{"formula": "MgLu3C", "sg": "Pm-3m, cubic", "case": "at the lattice parameters of MgY3C", "xc": "vdW-DF-cx", "DOS within ~0.2 eV of EF [states/eV per atom]": 1.140}
{"formula": "AlYO3", "sg": "R-3, rhombohedral", "xc": "r²SCAN", "hole effective mass (harmonic mean over directions) [mₑ]": 1.706}
{"formula": "Ti3AuN", "sg": "Pm-3m", "case": "+3% biaxial strain in the (001) plane, other dimensions held", "xc": "r2SCAN+D3(BJ)-ATM", "magnetic moment per atom [μ_B/atom]": 0.22}
{"formula": "MgIn2Se4", "sg": "I-42m", "xc": "PET-MAD-S 1.6 (machine-learned potential)", "formation energy per atom [eV/atom]": -0.92}
{"formula": "Li2GeSSe2", "sg": "Imm2", "xc": "optB88-vdW", "theoretical electronic band gap [eV]": 0.31}
{"formula": "K2Li2HfSe4", "sg": "C2/m, monoclinic", "xc": "r2SCAN+D3(BJ)-ATM", "remark": "doubtful", "effective mass of electrons [mₑ]": 0.46}
{"formula": "Fe7Ga", "sg": "I4/mmm, tetragonal", "case": "+3% biaxial strain parallel to (110)", "xc": "r2SCAN+rVV10", "magnetic moment per atom [μ_B/atom]": 2.26}
{"formula": "NbTiSi", "sg": "I4/mmm, tetragonal", "xc": "PBEsol", "atomic volume [Å³ per atom]": 15.4}
{"formula": "TaIrPtNi", "sg": "Pmmm, orthorhombic", "xc": "HSE06", "transverse sound velocity vt of the polycrystalline aggregate [km/s]": 2.827, "Debye temperature from elastic wave velocities [K]": 388.1}
{"formula": "ZrV2NbN4", "sg": "P4/mmm, tetragonal", "xc": "rVV10+SOC", "remark": "not the ground state", "DOS within ~0.2 eV of EF [states/eV per atom]": 0.729, "largest atomic spin magnetic moment [μ_B]": 1.179, "largest absolute orbital contribution to an atom's magnetic moment [μ_B]": 0.017}
{"formula": "chalcopyrite AgAlS2", "sg": "I-42d", "case": "+1% uniaxial strain along [001]", "xc": "vdW-DF-C09", "elastic strain energy [meV atom⁻¹]": 0.156, "uniaxial stress σ (positive in tension) [GPa]": 0.257}
{"formula": "Mg2Sn2Se3Te", "sg": "Cm, monoclinic", "case": "-3% biaxial strain parallel to (100)", "xc": "HSE06", "theoretical electronic band gap [eV]": 0.54}
{"formula": "Hf2GaN", "sg": "P63/mmc", "xc": "PBEsol", "atomic volume [Å³ per atom]": 15.1}
{"formula": "Sc4Pd3PtZn2", "sg": "Cm, monoclinic", "xc": "PBEsol", "formation energy per atom [eV/atom]": -0.81}
{"formula": "LiInSe2", "sg": "I-42d, tetragonal", "case": "at the lattice parameters of LiGaSe2", "xc": "r²SCAN", "average nearest-neighbor distance ⟨dNN⟩ [Å]": 2.447, "average In-site bond length (4 nearest neighbors) [Å]": 2.546}
{"formula": "Hf2Sn2PtS10", "sg": "P-3m1, trigonal", "xc": "HSE06", "remark": "doubtful: it includes the strain energy of another functional's geometry", "formation energy per atom [eV/atom]": -0.96}